the ZrGeTe(100) surface (P4/nmm) (3.9 Å thick film) was studied in PBEsol, where its electron work function equals 4.47 eV.
the beta-tin(110) surface (8.2 Å thick film) was studied in PBEsol, where its electron work function equals 4.43 eV. In experiments on Sn (white tin, I41/amd), the work function is 4.4 eV.
Within PBE, the MgNi(110) surface (Pm-3m) (12.8 Å thick film) is found to have an electron work function of 3.91 eV.
A (110) film of TiH2 (about 8 Å thick) was studied in PBE+SOC, where its electron work function equals 3.17 eV.
Within PBE, the L12 Au3Pt(111) surface (9.3 Å thick film) is found to have an electron work function of 5.28 eV.
the Al2NiCo(010) surface (Pmc21) (14.8 Å thick film) was studied in r2SCAN, where its electron work function equals 4.37 eV.
the AlAu(100) surface (P21/m) (12.8 Å thick film) was studied in PBE+D3(BJ), where its electron work function equals 4.44 eV.
the Ni2GeSi(010) surface (P21/m) (10.1 Å thick film) was studied in LDA, where its electron work function equals 5.00 eV.
the NbTiO4(010) surface (Cmmm) (10.2 Å thick film) was studied in WC, where its electron work function equals 4.52 eV.
A (11-20) film of tantalum nitride (TaN) (thickness t ≈ 10 Å) was studied in PBEsol, where its electron work function equals 4.50 eV.
Within PBEsol, the (101) surface of Ni2TlS2 (I4/mmm) (10.7 Å film) is found to have an electron work function of 4.88 eV.
Within rev-vdW-DF2, a sheet of CoSBr (Pmmn) (4L) is found to have an electron work function of 5.89 eV.
A (110) film of scandium monoselenide (ScSe) (thickness t ≈ 12 Å) was studied in LDA, where its electron work function equals 3.45 eV.
A (11-20) film of Si5C (approximately 7 Å thick, {110} in cubic notation, with tin replacing the outermost silicon) was studied in rSCAN, where its electron work function equals 4.51 eV.
Within PBEsol, the Ga2BaLi2(100) surface (I4/mmm) (7.4 Å thick film) is found to have an electron work function of 3.29 eV.
the MoSi2C3(010) surface (Imm2) (19.2 Å thick film) was studied in r2SCAN, where its electron work function equals 5.23 eV.